DFT results

crystal, space group, case, functional, remark, result, experimental value
FeB-type TiSi (001), -, 7.4 Å thick film, DFT-LDA, -, mean distance to the nearest neighbour 2.419 Å; distance between the film's outermost nuclei 6.503 Å; shortest distance between two atoms 2.332 Å, -
orthorhombic PbCsBr3 (010), -, 9.1 Å thick film, HSE06 hybrid DFT, -, calculated band gap 4.10 eV, -
Ni3Cd2Sn2 intermetallic, C2/m, -, optB88-vdW, -, calculated band gap 0.00 eV, -
W2S3Te, Pmc21, -, HSE03, -, calculated band gap 1.21 eV, -
AgO4I, I4_1/a, -, DFT (PBEsol), -, lattice constant a 5.295 Å; lattice constant c 11.70 Å; density 6.051 g/cm³; mean distance to the nearest neighbour 1.924 Å; shortest distance between two atoms 1.817 Å, "a = 5.381, c = 12.044 Å (tetragonal), density 5.57 g/cm³"
Mn3Nb3Li4Te2O16, Cm, "V_{Li}[0] (site 2 of 4), supercell size: 28 atoms", DFT (PBE), not the ground state, net spin moment of the cell 15 μB; largest spin moment on one atom 4.009 μB, -
ordered Hg0.25Mg0.75S0.5Te0.5, P1, -, MACE-MPA-0+D3(BJ) (machine-learned potential), -, volume 28.1 Å³ per atom, -
MoWSe4, C2/m, "sheet, 1 layer", HSE06@PBE, -, electron affinity 3.28 eV, -
gallium arsenide (GaAs), -, "(110) surface slab, roughly 8 Å in thickness, outermost As sites occupied by N", DFT (PBEsol), -, ionization potential 4.97 eV, -
Pd2Pt2GeSi3, Pm, -, WC, doubtful: it includes the strain energy of another functional's geometry, energy of mixing from Pt4GeSi3 and Pd4GeSi3 in the Pm structure -8.131 meV/atom, -
ordered Sn0.5Ge0.5O2 (010), Cmmm, 13.3 Å thick film, PBE+D3, doubtful: it includes the strain energy of another functional's geometry, surface energy 1.22 J/m², -
ordered PtNiSi0.5Ge1.5, Pm, "Ge_{Ni}[0] (next to 4 Ge, 4 Pt and 2 Si), supercell size: 32 atoms", r2SCAN meta-GGA, -, density of states within about 0.4 eV of the Fermi level 0.343 states/eV per atom, -
PbSi2N4, I-42d, "Sb substituting for Pb, 1 in 4", mBJ, -, largest spin moment on one atom 0.154 μB, -
Fe2Te3Se, Pm, -, DFT (PBEsol), -, volume 19.3 Å³ per atom, -
CrVO2Cl2, Pmm2, "atomically thin sheet, 2-layer stack", LDA+U, -, largest spin moment on one atom 2.944 μB, -
tetragonal WSi2, I4/mmm, "neutral Si vacancy, 27-atom cell", DFT (PBE), -, density of states within about 0.4 eV of the Fermi level 0.324 states/eV per atom, -